With optB88-vdW//rev-vdW-DF2, we obtain for the reaction MoNF4* + H* → MoNF3* + HF* on Mo/N-terminated β-Mo2N(001) (remark: this method puts whole depositions too far uphill) an energy change of the surface reaction, each species adsorbed on its own of 0.86 eV.
Calculations on the elementary step CCHCHO* + * → CCHCO* + H* on Ru(0001) with r2SCAN+rVV10//rev-vdW-DF2 (remark: not checked against measurements) yield an energy change of the surface reaction, each species adsorbed on its own of -0.25 eV.
With RPBE//rev-vdW-DF2, we obtain for the elementary step CH3CCH* + * → CH2CCH* + H* on Mo(111) (remark: not checked against measurements) an energy change of the surface reaction, each species adsorbed on its own of -0.35 eV.
Calculations on dissociation of adsorbed CH3CH2CH2 into CH3CHCH2* and H* on Al-terminated Al3Ti(110) with RPBE//rev-vdW-DF2 (remark: not checked against measurements) yield an energy change of the surface reaction, each species adsorbed on its own of 0.90 eV.
With r2SCAN+rVV10, we obtain for the etch step HCl(g) → Cl (on 1 Hf) + H (on 1 O) (HCl splitting its H-Cl bond, starting over Hf and O) on aminated monoclinic HfO2(001), with 3.8 bridging NH2 and 3.8 bridging OH per nm² (1.06 nm^2 surface supercell) (remark: not checked against measurements; the surface is metastable, as it has a lower form) a ΔE_rxn (separated reactants → product) of -1.46 eV.
With optB88-vdW//r2SCAN+rVV10, we obtain for the reaction [C4H9O3P]H* + MoO2Cl2 → [C4H9O3P]MoO2Cl* + HCl at a full inhibitor layer of butylphosphonic acid (bound by BuPO3H2 + OH* → PC4H10O3* + H2O; 0.7 per nm²) on methyl-terminated amorphous SiO2 with residual OH (2.8 Si-CH3 and 1.4 OH per nm²), a model of SiOCH (simulation cell cross-section 1.45 nm²) (remark: not checked against measurements; one patch of a glass that a learned potential made; the slab may have a lower form) an energy of the separated products relative to the separated reactants of -0.19 eV.
With r2SCAN+rVV10, we obtain for the reaction Hf(NMe2)4 → C8H23HfN4* + H* (by C-H scission; Hf(NMe2)4 = tetrakis(dimethylamido)hafnium) at a full inhibitor layer of isopropanol (bound by iPrOH → C3H7O* + ½ H2; 4.0 per nm²) on bare W(110) surface (simulation cell cross-section 1.48 nm²) (remark: not checked against measurements; other bonds change too) a ΔE, separated reactants → adsorbed products of -0.67 eV.
Calculations on dissociation of adsorbed HCN into CN* and H* on Si-terminated TaSi2(10-12) with rev-vdW-DF2 (remark: not checked against measurements; the surface itself rearranges) yield an energy change of the surface reaction, each species adsorbed on its own of 0.40 eV.
With r2SCAN+rVV10//rev-vdW-DF2, we obtain for the elementary step CF3C(O)CC(O)CF(O)O* + * → CF3C(O)CC(O)CFO* + O* on Cu(111) (remark: not checked against measurements) an energy change of the surface reaction, each species adsorbed on its own of -0.13 eV.
Calculations on Ti(C2H4)(CH3)Cl2* → Ti(CH3)Cl2* + C2H4* on Al-terminated γ-TiAl(110) with rev-vdW-DF2 (remark: this method puts whole depositions too far uphill) yield an energy change of the surface reaction, each species adsorbed on its own of 0.50 eV.
Calculations on the elementary step SiH3SiH2* → SiH3* + SiH2* over the Si termination of hexagonal MoSi2(10-11) with rev-vdW-DF2 (remark: not checked against measurements; a bond is so stretched that an adsorbate may be little more than its pieces) yield an energy change of the surface reaction, each species adsorbed on its own of -0.61 eV.
Calculations on the reaction ethanedithiol → C2H5S2* + H* (by S-H scission; ethanedithiol = 1,2-ethanedithiol) on amorphous Al2O3 with 7.2 OH/nm² (simulation cell cross-section 1.11 nm²) with optB88-vdW//r2SCAN+rVV10 (remark: not checked against measurements; one patch of a glass that a learned potential made; the slab has a lower form) yield a ΔE, separated reactants → adsorbed products of -0.90 eV.
Calculations on the surface dissociation step CH3N(C)CH2CH* + * → CH3N(C)CH2C* + H* on Al/Co-terminated CoAl(110) with rev-vdW-DF2 (remark: not checked against measurements; the program warned about an electronic state) yield an energy change of the surface reaction, each species adsorbed on its own of -0.66 eV.
With r2SCAN+rVV10//rev-vdW-DF2, we obtain for the reaction Rh(cyclo[CH2CHCHCHCHCH])* → Rh* + cyclo[CH2CHCHCHCHCH]* on Rh(211) (remark: this method puts whole depositions too far uphill; the slab's lower magnetic state isn't used) an energy change of the surface reaction, each species adsorbed on its own of 0.10 eV.
With optB88-vdW//rev-vdW-DF2, we obtain for H2* dissociation into 2 H* on the Co/Si-terminated CoSi2(110) surface (remark: not checked against measurements) an energy change of the surface reaction, each species adsorbed on its own of -0.09 eV.
Calculations on the surface step CH3NH(ads) → CH2NH(ads) + H(ads) on CsCl-structured RuSi(110) with mixed Ru/Si termination with rev-vdW-DF2 (remark: not checked against measurements) yield an energy change of the surface reaction, each species adsorbed on its own of 0.38 eV.
With RPBE//r2SCAN+rVV10, we obtain for the reaction CH3* + H* → CH4(g) (recombinative desorption) at two neighbouring top atoms (Si-CH3 and Si-H) on otherwise hydrogen-covered (0001) face of 4H-SiC (slab area 0.98 nm² per cell) (remark: not checked against measurements) a reaction energy ΔE with the products at infinite separation of 2.34 eV and a reaction energy (to the adsorbed products, before desorption) of 2.92 eV.
Calculations on the surface dissociation step CH2NC(CH3)NC* + * → CHNC(CH3)NC* + H* on Co/Si-terminated CoSi(100) with rev-vdW-DF2 (remark: not checked against measurements) yield an energy change of the surface reaction, each species adsorbed on its own of 0.38 eV.
With r2SCAN+rVV10//rev-vdW-DF2, we obtain for the CH2CHCCH2 + O → CH2CCHCH + OH reaction with all species adsorbed on Ir(111) (remark: not checked against measurements) an energy change of the surface reaction, each species adsorbed on its own of 0.21 eV.
With optB88-vdW//r2SCAN+rVV10, we obtain for the reaction C5H13O2Si* + H* → C3H8 + C2H6O2Si* at a full inhibitor layer of trimethoxy(propyl)silane (bound by Si(nPr)(OMe)3 + H* → SiC5H13O2* + CH4O; 1.8 per nm²) on TiN(111), with a full layer of O in the places of the next N, and H on one O in three (1.62 nm² cell) (remark: r2SCAN+rVV10 missed its lab check on layers' densities and losses; the gaseous product is hardly bound there) a ΔEr (products adsorbed on the surface) of 1.67 eV.
With r2SCAN+rVV10//rev-vdW-DF2, we obtain for the fragmentation Ta(NH)I2(a) → TaI2(a) + NH(a) on (10-11)-oriented ε-TaN with nitrogen termination (remark: this method puts whole depositions too far uphill) an energy change of the surface reaction, each species adsorbed on its own of 0.51 eV.
With rev-vdW-DF2, we obtain for the reaction HCN* → CN* + H* on Al-terminated θ-CuAl2(001) (remark: not checked against measurements; the surface itself rearranges) an energy change of the surface reaction, each species adsorbed on its own of 0.53 eV.
Calculations on the reaction Ni(EtCp)2* + H* → Ni(EtCp)* + EtCpH* on Si-terminated NiSi2(111) (EtCpH: 1-ethylcyclopentadiene) with rev-vdW-DF2 (remark: this method puts whole depositions too far uphill) yield an energy change of the surface reaction, each species adsorbed on its own of -2.08 eV.
With RPBE//r2SCAN+rVV10, we obtain for the reaction SiH2CH3* → SiH2* + CH3* (decomposition of an adsorbed fragment; the group's CH3 moves to a surface Si atom that is three or more bonds from its site, and its Si atom bonds to a surface Ge atom that is two bonds from its site) at the two atoms of one dimer (Si-SiH2CH3 and Si-H) on otherwise clean pseudomorphic Si0.5Ge0.5(001)-2×1 on Si (−2.0% in-plane strain) (periodic surface cell, 2.36 nm²) (remark: not checked against measurements; a state with two lone dangling bonds may have a lower, spin-polarized form; one random arrangement of the alloy) an energy of the products relative to the reactants of 0.25 eV.